Q: What does HSE06 on r2SCAN geometries give for an O atom (bonded to 1 Ga and 3 Zn; 3.01 Å from the defect) at an O vacancy (charge 0; the missing O was bonded to 2 Ga and 1 Zn; nearest metals Ga at 1.6 Å, Ga at 1.6 Å, Zn at 2.9 Å, Zn at 3.4 Å and Zn at 3.4 Å) in amorphous oxide of Ga and Zn in the atomic ratio 1:2 (remark: such values missed their lab check; a learned potential made the glass; includes a lasting rearrangement of the glass; the sign means little, as η is near 1)?
A: The ¹⁷O NMR quadrupolar coupling parameter C_Q is 1.43 MHz.

Q: What does DFT (r2SCAN) give for a free-standing 0.47 nm diameter [110] nanowire of TiAl in P4/mmm (indices of the four-atom cell, 3 atoms per repeat, as Al2Ti) (remark: this method missed its lab check on elements' work functions; the relaxation wasn't fully converged; magnetic here, unlike the bulk, perhaps spuriously)?
A: The electron work function is 4.04 eV.

Task: estimate the scalar-relativistic r2SCAN result for a neutral Ca atom interacting with a neutral Os atom in vacuum (lowest electronic state found, head-on collision, by centre-of-mass energy) (remark: not checked against measurements).
Answer: r_min at 300 eV 0.843 Å, r_min at 1000 eV 0.619 Å and r_min at 3000 eV 0.4396 Å

Task: estimate the CCSD(T)//ωB97X-D3(BJ) result for the gas-phase reaction HfCpCl3 + HOSiH2OSiH2OH → Hf(OSiH2OSiH2OH)Cl3 + CpH (second reactant: a molecular model of a pair of neighbouring silanols; surface modeled: silica) (remark: not checked against measurements; the new group bends back onto the metal, which a surface may not allow).
Answer: ΔrH(298 K) -39.0 kJ/mol

Task: estimate the LDA on r2SCAN+rVV10 geometries result for an isolated slab of 12 cation layers cleaved from bulk α-Al₂O₃ (corundum, R3̄c) along the (101̄0) plane (indexed on a 4.8 × 4.8 × 13.0 Å cell, with 3 HCl taken up on each face per 62 Å² cell) (remark: not checked against measurements; sensitive to the arrangement of H).
Answer: magnitude of the vacuum-level step across the film 0.00 eV

Q: What does rev-vdW-DF2 on r2SCAN+rVV10 geometries give for one H2O molecule in amorphous SiN:H network in which H makes up 20% of the atoms (Si₄₄N₆₂H₂₆ cell) (at one cell's bottleneck, in a ring of 9 Si and 9 N atoms, centred 1.4 Å from the nearest atom of the undisturbed glass, closest contact H to N 1.49 Å) (remark: not checked against measurements; the glass is a bond-switching model; for the intact gas, which may also react with the glass)?
A: The permeation energy barrier ΔE_perm (top of the easiest pathway through the glass, with the free gas as zero) is 1.08 eV and the percolation barrier for diffusion through the glass, measured from the deepest site is 1.81 eV.

Task: estimate the TASK result for an O vacancy with added 2 H near the interface of amorphous SiO2 on amorphous InGaZnO4 (model 2) (3.2 Å into the amorphous InGaZnO4 from interface 1) (remark: one site in one model; a metastable level in HSE06; the passivant doesn't stay bonded at the defect; includes a wider rearrangement of the stack; an unsure charge correction; the same calculation in HSE06 missed its lab check).
Answer: trap energy ET − EV for the +3/+2 transition, with respect to the a-InGaZnO₄ valence band 1.02 eV

Q: What does ωB97X-D3(BJ) give for gaseous SiPh⁻ (triplet, anion of: phenylsilicon)?
A: The silicon–carbon distance (centre to ligand) is 1.911 Å.

Q: What does PBE0-D4//rev-vdW-DF2 give for solid Si5H8Cl4 (SMILES Cl[SiH2][Si]([SiH2]Cl)([SiH2]Cl)[SiH2]Cl) (molecular crystal, space group I-4, 1 formula unit per primitive cell) (remark: the same calculation in rev-vdW-DF2 missed its lab check on differences between like compounds; melting and decomposition are ignored; a very soft mode may overstate the entropy and pressure)?
A: The decimal logarithm of the saturated vapour pressure in Pa at 25 °C is 1.4, the decimal logarithm of the saturated vapour pressure in Pa at 75 °C is 4.0, the decimal logarithm of the saturated vapour pressure in Pa at 125 °C is 6.0 and the subl. temp. (VP = 1 mmHg) is 311 K.

Task: estimate the RPBE on rescaled r2SCAN geometries result for a freestanding 0.71 nm (100) film of cubic CoSi₂ in Fm3̄m (5 atomic layers, both faces Si-terminated, with 7.1 N atoms/nm² adsorbed in an ordered layer on the top face) (remark: not checked against measurements).
Answer: surface binding energy per adsorbed N atom with respect to ½ N₂ (negative if favourable, not ZPE-corrected) -0.42 eV

Task: estimate the r2SCAN+rVV10//rev-vdW-DF2 result for the reaction SiCl2I* → SiCl2* + I* on Si-terminated MnP-type RhSi(011) (axes b < a < c) (remark: the same calculation in rev-vdW-DF2 missed its lab check).
Answer: transition-state energy relative to the adsorbed reactant 0.03 eV

Task: estimate the HSE06 on r2SCAN+rVV10 geometries result for aluminum-doped ZrO₂ in the polar Pca2_1 phase, Al on 6.25% of cation sites with compensating V_O on 1.56% of O sites ((001) film at 0% biaxial strain, one quasi-random Zr30Al2O63 cell) (remark: not checked against measurements).
Answer: calculated bandgap (counting any defect levels) 5.2 eV